Computed values

crystal	space group	system	functional	remark	result
(11-20) KPF6 surface	No. 148	3.7 Å film	HSE12s	-	conduction band minimum below the vacuum level 1.2 eV
TiV2Sn	No. 131	Nb at the Ti position, 12.5% Nb	r²SCAN	doubtful: the cells may differ in a second way, such as a distortion that only some of them made, so their differences needn't come from the stated change	density of states N(E) averaged over approximately EF ± 0.4 eV 1.272 states/eV per atom
CrPd5P	No. 123	-	PBEsol+SOC	-	density of states N(E) averaged over approximately EF ± 0.4 eV 0.699 states/eV per atom; maximum atom-resolved spin moment 3.123 μB; largest absolute orbital contribution to an atom's magnetic moment 0.019 μB
La3CuSiS7	No. 173	Cl at the S position (site 3 of 3), 1 in 28	SevenNet-l3i5 (machine-learned potential)	-	substitutional energy -0.3 eV
Hg5ZnTe6	P3m1	Ag substituting for Hg (site 3 of 5), 1 in 15	GGA-PBEsol	-	substitutional energy 0.4 eV
rocksalt TiC	-	Co at the Ti position, 1 in 16	optPBE-vdW	doubtful: it includes the strain energy of another functional's geometry	substitutional energy 4.1 eV
(110) Mn5Fe2Ni3 surface	No. 123	6.0 Å film	GGA-PBEsol	doubtful	γ_surf 2.3 J/m2
Ti3In	I4/mmm	(100) surface, 8.0 Å film	DFT-LDA	-	work function φ 4.2 eV
Sc2Ni6Si	-	(100) film, about 8 Å thick (on the ordered crystal's own axes), with Co for the outermost Ni	HSEsol	-	magnetic moment 0.5 μ_B/atom
Hf3Pt2PdZnIn2	Cm	-	r²SCAN	-	density of states N(E) averaged over approximately EF ± 0.4 eV 0.335 states/eV per atom
W2N3	Cm	Mo substituting for W (site 1 of 3), 1 in 12	GGA-PBEsol	doubtful: the average over energy may be far from the value at the Fermi level itself, and can even change the other way	density of states N(E) averaged over approximately EF ± 0.4 eV 0.098 states/eV per atom
Co4Ga	No. 87	-	PBEsol+SOC	-	density of states N(E) averaged over approximately EF ± 0.4 eV 1.251 states/eV per atom; maximum atom-resolved spin moment 1.319 μB; largest absolute orbital contribution to an atom's magnetic moment 0.067 μB
Nb7Mo	No. 123	-	HSE	-	density of states N(E) averaged over approximately EF ± 0.4 eV 1.073 states/eV per atom
B5N4P	No. 119	-	GFN1-xTB (tight binding)	-	bulk modulus B 315 GPa
TiMnAl2	P4/mmm	-	PBEsol+SOC	-	theoretical band gap Eg 0.0 eV
(11-20) MnPtAl surface	No. 194	8.6 Å film	PBEsol+DMFT	-	theoretical band gap Eg 0.0 eV
IrCo	P-3m1	(10-11) surface, 8.8 Å film	r²SCAN	doubtful	work function φ 4.7 eV
γ-InSe	R3m	Al substituting for Se (site 2 of 2), 1 in 14	r2SCAN+rVV10	doubtful	substitutional energy 3.6 eV
(11-20) ZnAlAsS surface	No. 160	5.9 Å film	r²SCAN	-	ionization energy 5.8 eV
Fr3OI	No. 194	-	GGA-PBEsol	-	lowest zone-centre optic mode frequency (negative when imaginary) 21.43 1/cm; ε∞ (isotropic average) 4.035; polarization-averaged long-wavelength refractive index 2.009
Y2ScGa6	P-31m	neutral Sc vacancy, 54-atom cell	HSE	-	density of states N(E) averaged over approximately EF ± 0.4 eV 0.335 states/eV per atom
(110) RhAuCuZn surface	No. 216	4.3 Å film	r²SCAN	-	mean distance to the closest neighbouring atom 2.568 Å; film thickness measured between the outermost atomic centers 2.425 Å; minimum interatomic distance 2.514 Å
ordered Mg0.625Zn0.375	No. 12	Au at the Zn position (next to 8 Mg and 4 Zn), 1 in 12	HSE	-	substitutional energy -1.3 eV
rutile-type NiF2	-	Sb at the Ni position, 1 in 8	GGA-PBEsol	-	substitutional energy 0.3 eV